With GLLB-SC, we obtain for an atomically thin sheet of Hf3TiSe8 (uniaxial ΔL/L_0 = -0.5% along the in-plane direction orthogonal to a shortest lattice vector) a calculated smallest direct gap of 0.763 eV.